Computed values

We ran r2SCAN+rVV10 on Sc7Ge2Te2 (Imm2) and found that its magnetic moment is 0.00 μ_B/atom. When NaGa(SO4)2 (C2/m) is calculated with r2SCAN+rVV10, the magnetic moment is 0.00 μ_B/atom. We ran r2SCAN+rVV10 on Mg2HgZn2Se5 (C2) and found that its magnetic moment is 0.00 μ_B/atom. We ran r2SCAN on V2SiO4 (Fd-3m) and found that its magnetic moment is 0.00 μ_B/atom. We ran r2SCAN+rVV10 on Ba4DyO(BO3)3 (Cm) (remark: 4f moments left out) and found that its magnetic moment is 0.00 μ_B/atom. When MnNi4 (I4/m) is calculated with r2SCAN+rVV10, the magnetic moment is 1.29 μ_B/atom. As measured, Ni0.8Mn0.2 (alloy) has a saturation moment per atom of 0.43 μB (96 K, at elevated temperature, not extrapolated to 0 K, magnetization). We ran r2SCAN on TlSmW2O8 (C2/m) (remark: 4f moments left out) and found that its magnetic moment is 0.00 μ_B/atom. When Pd2Sn (Pnma) is calculated with r2SCAN, the magnetic moment is 0.00 μ_B/atom. When CsGaP (Immm) is calculated with HSEsol, the magnetic moment is 0.00 μ_B/atom. When Cs8Sm7YGe8Se32 (P1) is calculated with HSEsol (remark: 4f moments left out), the magnetic moment is 0.00 μ_B/atom. When NaTc3As2 (C2/m) is calculated with r2SCAN, the magnetic moment is 0.00 μ_B/atom. When MoSbOF9 (P2_1/c) is calculated with r2SCAN+rVV10, the magnetic moment is 0.00 μ_B/atom. We ran r2SCAN+rVV10 on CuIn2Se4 (Fd-3m) and found that its magnetic moment is 0.00 μ_B/atom. We ran r2SCAN on ZrNbC2 (R-3m) and found that its magnetic moment is 0.00 μ_B/atom. We ran rev-vdW-DF2 on Ti2PSe2 (R-3m) and found that its magnetic moment is 0.00 μ_B/atom. We ran r2SCAN+U on Sr16Mn7ZrMo8O48 (P-1) and found that its magnetic moment is 0.09 μ_B/atom. When Na2Ba2Te2O9 (P6_3/mmc) is calculated with r2SCAN, the magnetic moment is 0.00 μ_B/atom. When SrIn2Bi2 (P6_3/mmc) is calculated with PBEsol, the magnetic moment is 0.00 μ_B/atom. We ran r2SCAN on TbPdAs (Pnma) (remark: 4f moments left out) and found that its magnetic moment is 0.00 μ_B/atom. We ran HSE06+D3 on orthorhombic BeSiN2 (Pna2_1) and found that its magnetic moment is 0.00 μ_B/atom. We ran r2SCAN on Ti7Nb8AgC16 (P-1) and found that its magnetic moment is 0.00 μ_B/atom. When NbMo2 (Fmmm) is calculated with r2SCAN, the magnetic moment is 0.00 μ_B/atom. We ran r2SCAN+rVV10 on In2SnTe (I-42d) and found that its magnetic moment is 0.00 μ_B/atom. We ran rev-vdW-DF2 on Li2SrZn (R3m) and found that its magnetic moment is 0.00 μ_B/atom.